Formula; Space group; System; Functional; Remark; Result
orthorhombic ordered SnS1.5Se0.5; No. 44; N substitutional on S (N_S) (site 3 of 3), site fraction 1/12; PBE; -; substitution energy E_sub 2.71 eV
zincblende BP; -; (110) surface, 11.2 Å slab; PBE; -; electron affinity 5.31 eV
Ta2NbCo9; P-3m1; -; PET-OMat-S (machine-learned potential); -; lowest Γ-point phonon frequency excluding acoustic modes (imaginary reported as negative) 93.87 1/cm
monoclinic LaLuS3; No. 11; (100) surface, 13.7 Å slab; PBE; -; surface formation energy 0.57 J/m²
rhombohedral ordered In0.5Ga0.5Te0.75S0.25; No. 160; -; PBE+D3(BJ); -; formation enthalpy -0.28 eV/atom
rhombohedral InGaO3; No. 148; neutral Cu interstitial (Cu_i), 40-site supercell, all Δμ = 0 relative to the elemental phases; MACE-MPA-0+D3(BJ) (machine-learned potential); -; ΔEf 3.03 eV
rhombohedral ordered ZnSe0.4Te0.6; No. 160; (11-20) surface, 8.5 Å slab; WC; -; electron affinity 3.51 eV
CdHgZn3S5; R3m; (11-20) surface, 7.8 Å film; PBEsol; -; electron affinity 4.22 eV
W4MoS10; Cm; neutral Mo-on-S antisite (site 2 of 10), 30-atom cell; rVV10; -; "average outward displacement of the defect's nearest neighbors -0.001 Å; largest displacement of a host atom 0.119 Å"
trigonal ScGe2GaTe5; No. 156; -; rVV10; -; mean atomic volume 29.5 Å³ per atom
tetragonal In2AlAs3; No. 119; (100) surface, 6.3 Å slab; HSE06@PBE; -; electron affinity 4.50 eV
monoclinic InGa2N3; No. 8; (010) surface, 10.0 Å slab; MACE-MPA-0+D3(BJ) (machine-learned potential); -; surface formation energy 1.70 J/m²
tetragonal SnSe2; No. 141; Bi substitutional on Sn (Bi_Sn), site fraction 1/8; PBE; -; substitution energy E_sub 0.66 eV
cubic PdAl2; No. 225; -; r2SCAN; doubtful; density of states within about 0.4 eV of the Fermi energy 0.331 states/eV per atom
Ti4Al2CN; P-3m1; -; SevenNet-l3i5 (machine-learned potential); -; mean atomic volume 13.7 Å³ per atom
B19 TiPt; Pmma; (001) surface, 19.3 Å film; PBE; -; density of states within about 0.2 eV of the Fermi energy 0.998 states/eV per atom
trigonal CaCd2P2; No. 164; (11-20) surface, 6.5 Å slab; r2SCAN; -; valence band maximum below the vacuum level 4.63 eV
Ti3Co4Al5; Pm; -; PBEsol; -; mean atomic volume 13.2 Å³ per atom
trigonal B2AlN3; No. 156; Si substitutional on B (Si_B) (site 2 of 4), x_Si = 6.25%; PBEsol; -; "lattice constant a 2.752 Å; cell length c 13.75 Å; doped-site bond distance d_avg, averaged over the 4 nearest neighbours 1.752 Å; per-atom volume change ΔV/V0 1.913 %"
monoclinic ordered Zr0.5Ti0.5Te2; No. 10; freestanding sheet, 2 ML; LDA; doubtful; density of states within about 0.2 eV of the Fermi energy 0.351 states/eV per atom
monoclinic MnFeCl4; No. 12; -; rev-vdW-DF2; -; "density of states within about 0.2 eV of the Fermi energy 0.670 states/eV per atom; spin polarization P close to the Fermi level -99.99 %; largest single-site spin moment (m_max) 4.410 Bohr magnetons"
monoclinic ordered Cd0.25Hg0.75S0.125Se0.125Te0.75; No. 6; -; AM05; doubtful: it includes the strain energy of another functional's geometry; enthalpy of mixing ΔH_mix from the Pmm2 end members Cd8SSeTe6 and Hg8SSeTe6 2.778 meV atom⁻¹
rhombohedral BeCdSSe; No. 160; (11-20) surface, 7.7 Å slab; PBE+D3(BJ); -; electron affinity 3.68 eV
monoclinic ordered Zn0.5Cd0.5SeO3; No. 14; -; LDA; -; enthalpy of mixing ΔH_mix from the Pnma end members CdSeO3 and ZnSeO3 2.998 meV atom⁻¹